Computed values

We ran r²SCAN on the (001) monoclinic Ho2Al3Si2 surface [#12] and found that its electron work function is 3.81 eV. When the (001) tetragonal VZn2 surface [#139] is calculated with r²SCAN, the electron work function is 4.43 eV. When the (110) tetragonal La5AuTe4 surface [#87] is calculated with r2SCAN+rVV10, the electron work function is 3.03 eV. We ran r²SCAN on the (110) surface of Hf3CdN [Pm-3m] and found that its electron work function is 3.67 eV.